InGaZnO4 quenched into the amorphous state at 3 K ps⁻¹, Ga atom (bonded to 4 O; 2.63 Å from the defect) at an O vacancy holding one H (charge +1; as H on metal; the missing O was bonded to 2 Ga and 2 Zn; nearest metals Zn at 1.6 Å, Zn at 2.2 Å, Ga at 2.3 Å, Ga at 2.6 Å and Ga at 3.5 Å) by HSE06 on r2SCAN geometries (remark: such values missed their lab check; a learned potential made the glass) -> ⁷¹Ga NMR quadrupolar coupling parameter C_Q -21.7 MHz